Calculated properties

| compound | system | theory | remark | ETS(covered) − ETS(clean), both relative to the gas phase [eV] |
|---|---|---|---|---|
| reaction Ru(acac)2(CO)2* → Ru(acac)(CO)2* + acac* on Ru(0001) precovered with 5.7 NH per nm² | 1.59 nm² cell, acac: acetylacetonate | rev-vdW-DF2 | this method missed its lab check on clean surfaces' barriers; DFT didn't follow the whole path; the clean surface's value is doubtful | 0.76 |
| the reaction MoCl5* → MoCl4* + Cl* on Mo(110) precovered with 10.7 NH per nm² | 1.12 nm² cell | RPBE//rev-vdW-DF2 | the barrier may be too high, as the path starts above the reactants' lowest state; the layer rearranges into a higher form than its reference, and a lower one may exist; the clean surface's value is doubtful | 5.28 |